First-principles data

## AuAs (Cmcm)
DFT-LDA results
remark: doubtful: it relaxed to a cell whose proportions differ from the given one's by over 8%
volume: 20 A^3/atom

## 2H-YCuO2 (P63/mmc)
LDA+U results
remark: without LO-TO splitting
ω_max(Γ): 737 1/cm

## Na2HgSiSeTe3 (Cm)
DFT-LDA results
volume: 29 A^3/atom

## NaLuTe2 (P-3m1)
PET-OMat-S (machine-learned potential) results
C44: 13.94 GPa
isotropic Poisson ratio (VRH): 0.257
aggregate compressional wave velocity V_P: 2.999 km/s
transverse wave speed c_T in a polycrystalline solid: 1.715 km/s
Debye temperature from elastic wave velocities: 179.8 K